Simulation summary

crystal  space group  theory  result
Cu2H  P-3m1, trigonal  r²SCAN  spectral width of the transparent region above the lowest plasmon frequency 0.00 eV; spectral width of the hyperbolic region 0.42 eV; metric chroma (C*) 12; lightness L* 81; a* (redness/greenness) 1; yellowness (b*) 11
germanium(IV) oxide  I41/amd, tetragonal  r²SCAN  highest hole effective mass in any crystal direction 6.723 m₀; VB1–VB2 splitting at the VBM 0.03 eV
InBr  Cmcm  r2SCAN, of the electrons alone  birefringence 0.365; optical index n 2.731
NaLaZrO4  Pnma, orthorhombic  HSE  calculated minimum direct energy gap 5.52 eV